WMo3N4 (Cm), Sn substituting for W (site 1 of 2), 1 in 4 by PW91 -> density of states within about 0.4 eV of the Fermi level 0.387 states/eV per atom
orthorhombic TiVGe4 (No. 22), substitutional Nb impurity at the vanadium site, 1-in-6 replacement by r2SCAN+rVV10 -> density of states within about 0.4 eV of the Fermi level 0.417 states/eV per atom
β-Ti by vdW-DF-cx -> density of states within about 0.4 eV of the Fermi level 2.148 states/eV per atom
monoclinic Hf2Nb2CN3 (No. 6), -0.75% equibiaxial strain in (001) ∥ hexagonal {0001} by LDA -> density of states within about 0.4 eV of the Fermi level 0.307 states/eV per atom
ScTaGe2Te2 (P4mm), Ga substituting for Ge, 1 in 8 by PBEsol -> density of states within about 0.4 eV of the Fermi level 0.317 states/eV per atom
Ta (Im-3m), Mo substituting for Ta, 3.12% Mo by PW91 -> density of states within about 0.4 eV of the Fermi level 1.261 states/eV per atom
HfNbN2 (P-3m1), neutral Hf vacancy, 32-atom cell by vdW-DF2 -> density of states within about 0.4 eV of the Fermi level 0.299 states/eV per atom
rhombohedral InBP2 (No. 160), neutral P self-interstitial, 28 atoms/cell by r2SCAN -> density of states within about 0.4 eV of the Fermi level 0.117 states/eV per atom
monoclinic TaWMo2 (No. 10) by r2SCAN -> density of states within about 0.4 eV of the Fermi level 0.427 states/eV per atom
Ti5Al2C3 (R-3m), Nb substituting for Ti (site 1 of 3), 20% Nb by PBE -> density of states within about 0.4 eV of the Fermi level 0.368 states/eV per atom
rhombohedral Nb2CAl (No. 166), substitutional Ga impurity at the Al site, dopant: Ga, 14.3% by PBE -> density of states within about 0.4 eV of the Fermi level 0.536 states/eV per atom
cubic V (No. 229) by PBE -> density of states within about 0.4 eV of the Fermi level 1.601 states/eV per atom
cubic Laves phase YRh2, substitutional La impurity at the Y site, dopant: La, 25% by LDA -> density of states within about 0.4 eV of the Fermi level 0.718 states/eV per atom
NiSi2 (Fm-3m), Co substituting for Ni, 1 in 16 by PBEsol (remark: doubtful) -> density of states within about 0.4 eV of the Fermi level 0.307 states/eV per atom
tetragonal NaAlSi (No. 129), ε_biaxial = +0.75%, strain plane (001) by PBEsol+D3(BJ) -> density of states within about 0.4 eV of the Fermi level 0.152 states/eV per atom
rhombohedral ordered Hf0.5Zr0.5C (No. 166) by revPBE -> density of states within about 0.4 eV of the Fermi level 0.156 states/eV per atom
B2 MnZn (No. 221) by PBE -> density of states within about 0.4 eV of the Fermi level 0.606 states/eV per atom, largest spin moment on one atom 3.319 μB [observed: Mn0.50Zn0.50 (alloy, β1, CsCl type, Pm-3m): ordered moment 3.4 μB (for Mn, canted, total Mn moment, neutron diffraction)]
Ti2AlN (Cmcm), neutral Ti vacancy, under -0.5% of biaxial strain in the (10-10) plane (on the ordered crystal's own axes), 32-atom cell by PBEsol -> density of states within about 0.4 eV of the Fermi level 0.437 states/eV per atom
cubic Ac2ZnPb (No. 225), substitutional Sr impurity at the Ac site, 1-in-16 replacement by r2SCAN -> density of states within about 0.4 eV of the Fermi level 0.822 states/eV per atom
trigonal SrSi2 (No. 164), substitutional As impurity at the Si site, 1-in-18 replacement by PBE -> density of states within about 0.4 eV of the Fermi level 0.262 states/eV per atom
monoclinic Pt5AgCu3Al3 (No. 10) by PBE -> density of states within about 0.4 eV of the Fermi level 0.219 states/eV per atom
rhombohedral ordered Sn0.2Ge0.2Si0.6 (No. 160), substitutional Sb impurity at the Si site (site 2 of 6), 1-in-18 replacement by r2SCAN -> density of states within about 0.4 eV of the Fermi level 0.128 states/eV per atom
Zr2InC MAX phase, neutral Zr vacancy defect, 32 atoms/cell by PBE -> density of states within about 0.4 eV of the Fermi level 0.474 states/eV per atom
ZrTi2N3 (I4/mmm), Hf substituting for Ti, 1 in 10 by optB86b-vdW -> density of states within about 0.4 eV of the Fermi level 0.412 states/eV per atom
hexagonal TaNb5C6 (No. 174), neutral Nb vacancy defect (site 2 of 4), 36 atoms/cell by r2SCAN+rVV10 -> density of states within about 0.4 eV of the Fermi level 0.309 states/eV per atom
Nb3In (Pm-3n) by SCAN -> density of states within about 0.4 eV of the Fermi level 1.234 states/eV per atom
rhombohedral Mg4InSb (No. 166) by rSCAN -> density of states within about 0.4 eV of the Fermi level 0.185 states/eV per atom
tetragonal ScCu2 (No. 139) by r2SCAN -> density of states within about 0.4 eV of the Fermi level 0.366 states/eV per atom
monoclinic ordered Hf0.4Zr0.6N (No. 12), neutral N vacancy defect (site 3 of 3), 30 atoms/cell by LDA -> density of states within about 0.4 eV of the Fermi level 0.337 states/eV per atom
MnP-type WP (No. 62), neutral interstitial H atom, 32 atoms/cell by r2SCAN -> density of states within about 0.4 eV of the Fermi level 0.430 states/eV per atom
monoclinic Hf3Ti3O (No. 8), substitutional Zr impurity at the Hf site (site 2 of 2), dopant: Zr, 8.33% by PBE -> density of states within about 0.4 eV of the Fermi level 0.870 states/eV per atom
trigonal NbMo3Se5Te3 (No. 156), substitutional As impurity at the Se site (site 4 of 5), dopant: As, 20% by LDA (remark: doubtful) -> density of states within about 0.4 eV of the Fermi level 0.458 states/eV per atom